First-principles data

| Crystal | Symmetry | Case | Functional | Remark | Result |
|---|---|---|---|---|---|
| Cd2LiNaI6 | Cm, no. 8 | - | PET-MAD-S 1.6 (machine-learned potential) | without LO-TO splitting | highest phonon wavenumber at q = 0 (without LO–TO splitting) 195 cm⁻¹ |
| Al2AgNiRu | I4mm, no. 107 | under biaxial strain of +1.5% in the (001) plane | DFT-PBEsol | - | DOS within ~0.2 eV of EF 0.416 states/eV per atom; direction-averaged Drude plasma frequency 4.923 eV; Drude plasma frequency for light polarized in the basal plane 5.130 eV; bare c-axis plasma frequency ωp,c 4.480 eV; direction-averaged resistivity scaling figure of merit (ρ0λ) 11.70 10⁻¹⁶ Ω m²; ab-plane ρ × λ 10.38 10⁻¹⁶ Ω m² |
| CdHg3ZnSe5 | Imm2 | at 8 GPa | DFT-r2SCAN | - | average volume per atom 24.9 Å³/atom |
| Ta2SrBa3O9 | P-3m1, no. 164 | under biaxial strain of +1% in the (0001) plane | HSE12s | - | theoretical band gap 5.09 eV |
| AlCsSeS | Ama2, no. 40 | ε = +1% along [001], all other strain components zero | DFT-PBEsol | - | min. optical phonon freq. at Γ (imag. as negative) 27.81 cm⁻¹; direction-averaged optical dielectric constant 3.512; n_avg (long-wavelength limit, mean over directions) 1.874 |
| PdLiCsF6 | P312, no. 149 | - | DFT-HSE06 | - | theoretical band gap 4.51 eV |
| CaRbSbBr6 | P312, no. 149 | - | HISS+SOC | without LO-TO splitting | highest phonon wavenumber at q = 0 (without LO–TO splitting) 213 cm⁻¹ |
| Al4Rh5W | P4/mmm, no. 123 | - | SevenNet-l3i5 (machine-learned potential) | - | modulus of rigidity (Hill average) 66.31 GPa; isotropic Young's modulus in the Voigt–Reuss–Hill (VRH) scheme 179.8 GPa; C11 281.2 GPa; C12 174.0 GPa; C13 180.9 GPa; C33 241.2 GPa |